SnSi3 (P3m1), -0.8% uniaxial strain along [11-20] by PET-OMAD-S (machine-learned potential) → energy relative to the unstrained cell 0.476 meV/atom, uniaxial stress, positive in tension -0.819 GPa
monoclinic CoAu2Cu3 (P2/m), +1% biaxial strain in the (001) plane, other dimensions held by EAM (force field) → energy relative to the unstrained cell 2.403 meV/atom, mean in-plane stress, positive in tension 2.788 GPa
CuMnP (P4/nmm), +2.4% uniaxial strain along [100], other dimensions held by MACE-MPA-0 (machine-learned potential) → energy relative to the unstrained cell 2.241 meV/atom, uniaxial stress, positive in tension 2.451 GPa
orthorhombic Sn2GeSi (Pmm2), +0.5% uniaxial strain along [001] by GFN1-xTB (tight binding) → energy relative to the unstrained cell 0.110 meV/atom, uniaxial stress, positive in tension 0.200 GPa
HfTiNbN3 (P3m1), -2.4% biaxial strain in the (0001) plane, other dimensions held by PET-MAD-S 1.6 (machine-learned potential) → energy relative to the unstrained cell 20.47 meV/atom, mean in-plane stress, positive in tension -13.74 GPa
monoclinic BaNCTeCl (P21/m), -1.2% biaxial strain in the (100) plane by GGA-PBE → energy relative to the unstrained cell 0.876 meV/atom, mean in-plane stress, positive in tension -0.350 GPa
orthorhombic WMo (Imma), +2.4% uniaxial strain along [010], other dimensions held by EAM (force field) → energy relative to the unstrained cell 13.26 meV/atom, uniaxial stress, positive in tension 11.01 GPa
Pd6GeBi (R-3m), -1.5% biaxial strain in the (0001) plane by MACE-MPA-0 (machine-learned potential) → energy relative to the unstrained cell 4.668 meV/atom, mean in-plane stress, positive in tension -2.943 GPa
cubic V3Si, -3% biaxial strain in the (111) plane, other dimensions held by PET-OMat-S (machine-learned potential) → energy relative to the unstrained cell 33.12 meV/atom, mean in-plane stress, positive in tension -14.78 GPa
monoclinic HfTaNbN3 (P21/m), -2.4% uniaxial strain along [100], other dimensions held by PET-OMat-S (machine-learned potential) → energy relative to the unstrained cell 8.865 meV/atom, uniaxial stress, positive in tension -10.71 GPa
cubic Si5Ge3 (P-43m), +2.4% biaxial strain in the (111) plane by GFN1-xTB (tight binding) → energy relative to the unstrained cell 12.57 meV/atom, mean in-plane stress, positive in tension 3.501 GPa
In6WO12 (R-3), +1% uniaxial strain along [1-100], other dimensions held by GGA-PBEsol → energy relative to the unstrained cell 0.788 meV/atom, uniaxial stress, positive in tension 2.326 GPa